Computed values

amorphous indium-zinc oxide (1:5 In:Zn), metal with a share of the trapped electrons at an O vacancy holding one H (charge -1; with two electrons trapped on metals) by HSE06 on r²SCAN geometries (remark: such values missed their lab check, which had only other elements; a learned potential made the glass; most sites may ionize in a larger cell; some sites include a lasting rearrangement of the glass; most sites are probably less stable than at charge +1) → mean abs(C_Q) of ¹¹⁵In over 10 sites where the atom is In 308 MHz, ¹¹⁵In C_Q magnitude (min. of 10 In sites) 137 MHz, max abs(C_Q) for ¹¹⁵In over 10 sites where that atom is In 483 MHz, 1σ scatter of absolute ¹¹⁵In C_Q values over 10 sites occupied by In 107 MHz
amorphous 2:1:1 indium-gallium-zinc oxide, nearest metal to an H on metal at an O vacancy holding one H (charge -1; with two electrons trapped on metals) by HSE06 on r²SCAN geometries (remark: such values missed their lab check, which had only other elements; a learned potential made the glass; most sites may ionize in a larger cell; some sites include a lasting rearrangement of the glass; most sites are probably less stable than at charge +1) → mean abs(C_Q) of ¹¹⁵In over 10 sites where the atom is In 303 MHz, ¹¹⁵In C_Q magnitude (min. of 10 In sites) 165 MHz, max abs(C_Q) for ¹¹⁵In over 10 sites where that atom is In 439 MHz, 1σ scatter of absolute ¹¹⁵In C_Q values over 10 sites occupied by In 107 MHz, size of the quadrupole coupling C_Q of ¹¹⁵In, mean over the 6 sites where it's bonded to 4 O and 1 H 328 MHz, size of the quadrupole coupling C_Q of ¹¹⁵In, mean over the 4 sites where it's bonded to 5 O and 1 H 266 MHz
amorphous In-Ga oxide (In:Ga = 3:1), metal atom (of those within 4 Å) whose 1s level changes most at an O vacancy (charge +2) by DFT-r2SCAN (remark: such values missed their lab check, which had only other elements; a learned potential made the glass; some sites aren't minima in HSE06; some sites include a lasting rearrangement of the glass) → ¹¹⁵In C_Q magnitude (mean of the 5 sites with 6 O neighbors) 186 MHz
amorphous 1:3:2 indium-gallium-zinc oxide, metal with a share of the trapped electrons at interstitial H (charge -1; with two electrons trapped on metals) by LAK on r²SCAN geometries (remark: such values missed their lab check, which had only other elements; a learned potential made the glass; some sites may ionize in a larger cell; some sites include a lasting rearrangement of the glass; most sites are probably less stable than at charge +1) → ¹¹⁵In C_Q magnitude (mean of the 6 sites with 5 O neighbors) 334 MHz
amorphous 5:1:3 indium-gallium-zinc oxide, nearest metal to an H on metal at an O vacancy holding one H (charge +1) by HSE06 on r²SCAN geometries (remark: such values missed their lab check, which had only other elements; a learned potential made the glass; some sites aren't minima in HSE06; some sites include a lasting rearrangement of the glass) → mean abs(C_Q) of ¹¹⁵In over 7 sites where the atom is In 226 MHz, ¹¹⁵In C_Q magnitude (min. of 7 In sites) 89 MHz, max abs(C_Q) for ¹¹⁵In over 7 sites where that atom is In 295 MHz, 1σ scatter of absolute ¹¹⁵In C_Q values over 7 sites occupied by In 74 MHz, size of the quadrupole coupling C_Q of ¹¹⁵In, mean over the 4 sites where it's bonded to 5 O and 1 H 209 MHz
amorphous indium-gallium oxide (2:1 In:Ga), metal atom (of those within 4 Å) whose 1s level changes most at an O vacancy (charge +2) by HSE06 on r²SCAN geometries (remark: such values missed their lab check, which had only other elements; a learned potential made the glass; some sites include a lasting rearrangement of the glass) → ¹¹⁵In C_Q magnitude (mean of the 5 sites with 6 O neighbors) 201 MHz
amorphous InGaZnO4 cooled from the melt at 270 K/ps, metal atom (of those within 4 Å) whose 1s level changes most at interstitial H (charge +1) by DFT-r2SCAN (remark: such values missed their lab check, which had only other elements; a learned potential made the glass; most sites include a lasting rearrangement of the glass) → mean abs(C_Q) of ¹¹⁵In over 9 sites where the atom is In 221 MHz, ¹¹⁵In C_Q magnitude (min. of 9 In sites) 88 MHz, max abs(C_Q) for ¹¹⁵In over 9 sites where that atom is In 318 MHz, 1σ scatter of absolute ¹¹⁵In C_Q values over 9 sites occupied by In 79 MHz, ¹¹⁵In C_Q magnitude (mean of the 4 sites with 5 O neighbors) 194 MHz
amorphous In-Ga-Zn oxide (In:Ga:Zn = 1:4:1), metal with a share of the trapped electrons at an O vacancy holding one H (charge -1; with two electrons trapped on metals) by HSE06 on r²SCAN geometries (remark: such values missed their lab check, which had only other elements; a learned potential made the glass; some sites may ionize in a larger cell; some sites include a lasting rearrangement of the glass; most sites are probably less stable than at charge +1) → mean abs(C_Q) of ¹¹⁵In over 11 sites where the atom is In 277 MHz, ¹¹⁵In C_Q magnitude (min. of 11 In sites) 97 MHz, max abs(C_Q) for ¹¹⁵In over 11 sites where that atom is In 536 MHz, 1σ scatter of absolute ¹¹⁵In C_Q values over 11 sites occupied by In 126 MHz, ¹¹⁵In C_Q magnitude (mean of the 5 sites with 4 O neighbors) 302 MHz, ¹¹⁵In C_Q magnitude (mean of the 3 sites with 5 O neighbors) 219 MHz